| Compound | System | Functional | Remark | Result |
|---|---|---|---|---|
| InGaZnO4 in a low-density amorphous state at 4.75 g/cm³ | O atom (neighbours In at 2.01 Å (which has 5 O), In at 2.09 Å (6 O), In at 2.11 Å (6 O)), no defects, quench #6 | r²SCAN ΔSCF | not checked against measurements; a learned potential made the glass | core-level O 1s binding-energy shift (relative to its element's mean in the defect-free film) -0.14 eV |
| α-cristobalite SiO2(101) with 4.9 single silanols per nm² | O atom (in Cl3H2HfO2Y; bonded to 2 H and Y) of the adsorbed product of the step Y-O-H* + HfCl4 → Y-O-HfCl3* + HCl (earlier: YCp3 binds at O-H and loses Cp as CpH, then H2O replaces the grafted group's Cp with OH, releasing CpH (twice)), coverage 0.61 per nm² | PBEsol ΔSCF on r²SCAN+rVV10 geometries | not checked against measurements; one OH had gained or lost an atom beforehand, which the equation doesn't show; the product may have lower forms | core-level O 1s binding-energy shift (relative to O bonded to 2 H in gaseous H2O) -0.15 eV |